Crystal  Symmetry  System  Theory  Remark  Result
TaSn$_2$  #70  (010) surface, d$_{slab}$ = 4.9 Å  r2SCAN  -  mean distance to the nearest neighbour 2.758 Å; distance between the film's outermost nuclei 3.487 Å; shortest distance between two atoms 2.564 Å
Hf$_3$Zr$_3$AuSb$_2$  #189  (10$\bar{1}$0) surface, d$_{slab}$ = 6.7 Å  r2SCAN  -  mean distance to the nearest neighbour 2.863 Å; distance between the film's outermost nuclei 4.822 Å; shortest distance between two atoms 2.687 Å
LaAsP  #14  (001) surface, d$_{slab}$ = 10.1 Å  r2SCAN  -  mean distance to the nearest neighbour 2.555 Å; distance between the film's outermost nuclei 8.151 Å; shortest distance between two atoms 2.351 Å
HfTeSe$_4$  #12  ultrathin sheet, 2-layer-thick film  r2SCAN+D3(BJ)  -  mean distance to the nearest neighbour 2.700 Å; height between the outermost atoms 9.356 Å; mean spacing of the layers 6.161 Å
HfZrCN  #119  (100) surface, d$_{slab}$ = 6.9 Å  r2SCAN  -  mean distance to the nearest neighbour 2.242 Å; distance between the film's outermost nuclei 4.755 Å; shortest distance between two atoms 2.171 Å
Al$_2$Cu  -  (010)-oriented film, ~8 Å slab cut parallel to {110} of the cubic parent structure, with Ni occupying the outermost Cu sites  PBEsol  -  mean distance to the nearest neighbour 2.376 Å; height between the outermost atoms 7.287 Å; distance from a replaced site to the nearest atom of the rest of the film 2.310 Å
MnPt$_3$Cu  #63  (010) surface, d$_{slab}$ = 9.2 Å  r2SCAN  not the ground state  mean distance to the nearest neighbour 2.644 Å; distance between the film's outermost nuclei 7.252 Å; shortest distance between two atoms 2.630 Å
HfCuSi2  P4/nmm  (100) surface, 3.7 Å film  r2SCAN  -  mean distance to the nearest neighbour 2.398 Å; distance between the film's outermost nuclei 2.384 Å; shortest distance between two atoms 2.283 Å
Mg$_3$Y$_2$Au$_4$  #164  (0001) surface, d$_{slab}$ = 9.5 Å  r2SCAN  -  mean distance to the nearest neighbour 2.831 Å; distance between the film's outermost nuclei 8.428 Å; shortest distance between two atoms 2.790 Å
Nb4NiAs  P4/mcc  (101) surface, 7.8 Å film  r2SCAN  -  mean distance to the nearest neighbour 2.558 Å; distance between the film's outermost nuclei 6.776 Å; shortest distance between two atoms 2.416 Å
Al$_2$BP$_3$  -  (100)-oriented film, film thickness ~7 Å, plane indexed on the ordered lattice, Sb replacing the outermost P atoms  PBEsol  -  mean distance to the nearest neighbour 2.129 Å; height between the outermost atoms 6.952 Å; distance from a replaced site to the nearest atom of the rest of the film 2.222 Å
ZrPd$_5$In$_4$  #123  (110) surface, d$_{slab}$ = 4.7 Å  r2SCAN  -  mean distance to the nearest neighbour 2.737 Å; distance between the film's outermost nuclei 2.900 Å; shortest distance between two atoms 2.677 Å
TiSiO$_4$  #113  (001) surface, d$_{slab}$ = 11.4 Å  HSE06  -  mean distance to the nearest neighbour 1.778 Å; distance between the film's outermost nuclei 9.747 Å; shortest distance between two atoms 1.716 Å
Li$_3$CuCl$_4$  #160  (11$\bar{2}$0) surface, d$_{slab}$ = 5.7 Å  HSE06  -  mean distance to the nearest neighbour 2.285 Å; distance between the film's outermost nuclei 4.113 Å; shortest distance between two atoms 2.257 Å
PtPd$_4$Cu$_4$  #139  (001) surface, d$_{slab}$ = 7.4 Å  r2SCAN  -  mean distance to the nearest neighbour 2.577 Å; distance between the film's outermost nuclei 5.663 Å; shortest distance between two atoms 2.559 Å
AlNbC$_2$  #166  (11$\bar{2}$0) surface, d$_{slab}$ = 7.8 Å  r2SCAN  -  mean distance to the nearest neighbour 2.116 Å; distance between the film's outermost nuclei 6.294 Å; shortest distance between two atoms 2.041 Å
TiW4  I4/m  (110) surface, 19.9 Å film  r2SCAN  -  mean distance to the nearest neighbour 2.674 Å; distance between the film's outermost nuclei 18.67 Å; shortest distance between two atoms 2.522 Å
AuIn  #194  (10$\bar{1}$0) surface, d$_{slab}$ = 11.2 Å  r2SCAN  -  mean distance to the nearest neighbour 2.802 Å; distance between the film's outermost nuclei 9.592 Å; shortest distance between two atoms 2.768 Å
Sn$_2$GeSe$_3$  #156  (11$\bar{2}$0) surface, d$_{slab}$ = 8.2 Å  HSE06  -  mean distance to the nearest neighbour 2.659 Å; distance between the film's outermost nuclei 6.519 Å; shortest distance between two atoms 2.531 Å
Y3Zn2Al3  Cmcm  (110) surface, 8.1 Å film  r2SCAN  -  mean distance to the nearest neighbour 2.720 Å; distance between the film's outermost nuclei 6.993 Å; shortest distance between two atoms 2.548 Å
V$_4$MoMn$_5$  #123  (110) surface, d$_{slab}$ = 4.0 Å  r2SCAN  -  mean distance to the nearest neighbour 2.305 Å; distance between the film's outermost nuclei 2.130 Å; shortest distance between two atoms 2.284 Å
MgLaY  #107  (100) surface, d$_{slab}$ = 7.5 Å  r2SCAN  -  mean distance to the nearest neighbour 3.283 Å; distance between the film's outermost nuclei 5.760 Å; shortest distance between two atoms 3.221 Å
Ti3RuZn2  P4/mmm  (110) surface, 10.9 Å film  r2SCAN  -  mean distance to the nearest neighbour 2.629 Å; distance between the film's outermost nuclei 8.880 Å; shortest distance between two atoms 2.510 Å
Fe$_4$Co  #164  (10$\bar{1}$0) surface, d$_{slab}$ = 6.3 Å  PBEsol  doubtful  mean distance to the nearest neighbour 2.356 Å; distance between the film's outermost nuclei 4.894 Å; shortest distance between two atoms 2.325 Å